Calculated properties

crystal; system; theory; remark; ΔΔE_TS (covered − clean, each vs. gas phase) [eV]
splitting of surface-bound SiH₄ into surface-bound SiH₃ and H on the Ni/Si-terminated (111) face of NiSi already carrying 1.7 CH₂CHCH₂ adsorbates per square nanometer; 1.16 nm² cell; optB88-vdW//rev-vdW-DF2; "the same calculation in rev-vdW-DF2 missed its lab check on clean surfaces' barriers; it binds differently on the clean surface; the clean surface's value is doubtful"; 0.01
Si₃H₈* dissociation to SiH₃SiH₂SiH₂* + H* on the Co/Si termination of CoSi(100), EtCp-precovered at 1.9 nm⁻²; 1.56 nm² cell; optB88-vdW//rev-vdW-DF2; "the same calculation in rev-vdW-DF2 missed its lab check on clean surfaces' barriers; the barrier may be too low, as DFT didn't follow the whole path; the clean surface's cell may differ in width; the clean surface's value is doubtful"; 0.77
reaction Si3H8* → SiH3SiH2* + SiH3* on Si-terminated PtSi(011) (axes b < a < c) precovered with 6.3 Cl per nm²; 1.58 nm² cell; RPBE//rev-vdW-DF2; the clean surface was searched harder than the layer; 2.00
HCOOH* → CHOH* + O* on acac-precovered Mo(321) (1.8 acac/nm²); 1.67 nm² cell, acac: acetylacetonate; optB88-vdW//rev-vdW-DF2; "the same calculation in rev-vdW-DF2 missed its lab check on clean surfaces' barriers; the layer has a lower arrangement that the search missed; the clean surface's cell may differ in width"; 0.25
reaction Ru(CH2CHCHCH2)(PhEt)* → Ru(CH2CHCHCH)(PhEt)* + H* on Ru(10-15) precovered with 5.9 CO per nm²; 1.69 nm² cell, PhEt: ethylbenzene; RPBE//rev-vdW-DF2; -; 1.61
reaction TiBr4* + H* → TiBr3* + HBr* on Al-terminated γ-TiAl(110) precovered with 8.8 H per nm²; 1.37 nm² cell; RPBE//rev-vdW-DF2; "the layer rearranges into a higher form than its reference, and a lower one may exist; the path's real top is probably higher; only an estimate, as no saddle converged; the clean surface's value is doubtful"; 0.60
reaction Rh(C2H4)2(acac)* → Rh(C2H4)(acac)* + C2H4* on Rh(211) precovered with 11.2 H per nm²; 1.78 nm² cell, acac: acetylacetonate; r2SCAN+rVV10//rev-vdW-DF2; "the same calculation in rev-vdW-DF2 missed its lab check on clean surfaces' barriers; DFT didn't follow the whole path; the slab's lower magnetic state isn't used; it binds differently on the clean surface"; 0.54
the reaction Si2Cl6* → 2 SiCl3* on Si-terminated C54-TiSi2(111) precovered with 1.7 C6H6 per nm²; 1.82 nm² cell; RPBE//rev-vdW-DF2; "only an estimate, as no saddle converged; the clean surface's cell may differ in width; the clean surface's value is doubtful"; -0.19
SiH₃CH₃* dissociation into SiH₂CH₃* and H* on Si-terminated Mo₃Si(110) with 5.9 preadsorbed I atoms per nm²; 1.35 nm² cell; optB88-vdW//rev-vdW-DF2; "the same calculation in rev-vdW-DF2 missed its lab check on clean surfaces' barriers; the layer rearranges into a higher form than its reference, and a lower one may exist; getting through the layer probably has a higher barrier; it binds differently on the clean surface"; 1.30
the reaction N2O* → N2* + O* on Ir(111) precovered with 9.7 O per nm²; 1.03 nm² cell; optB88-vdW//rev-vdW-DF2; "the same calculation in rev-vdW-DF2 missed its lab check on clean surfaces' barriers; the layer rearranges into a higher form than its reference, and a lower one may exist; the search may have missed a lower arrangement of the layer; it binds differently on the clean surface"; 1.08
reaction NH* + O* → OH* + N* on Si-terminated CoSi2(111) precovered with 9.9 N per nm²; 1.12 nm² cell; optB88-vdW//rev-vdW-DF2; "the same calculation in rev-vdW-DF2 missed its lab check on clean surfaces' barriers; the surface itself rearranges; the program warned about an electronic state; the layer rearranges into a higher form than its reference, and a lower one may exist; may include a further rebuilding of the surface"; -2.35
Si₂H₆* dissociation into SiH₃SiH₂* and H* on Si-terminated NbSi₂(10-12) with 16.3 preadsorbed F atoms per nm²; 1.53 nm² cell; rev-vdW-DF2; "this method missed its lab check on clean surfaces' barriers; the layer has a lower arrangement that the search missed; the surface itself rearranges; the layer rearranges into a higher form than its reference, and a lower one may exist; may include a further rebuilding of the surface; it binds differently on the clean surface"; 2.23